Computed values

Task: estimate the r2SCAN meta-GGA result for an O atom (bonded to 2 Ga and 2 Zn; 2.72 Å from the defect) at an O vacancy holding one H (charge -1; as H on metal; the missing O was bonded to 2 In, 1 Ga and 1 Zn; nearest metals Zn at 1.7 Å, Ga at 1.7 Å, In at 2.0 Å, In at 2.3 Å and Zn at 3.2 Å) in amorphous InGaZnO4 cooled from the melt at 3 K/ps (remark: such values missed their lab check; a learned potential made the glass; it may ionize in a larger cell; metals trap two of the electrons, and in HSE06 such forms are almost never as stable as charge +1).
Answer: C_Q(¹⁷O) 3.45 MHz and η (EFG) 0.77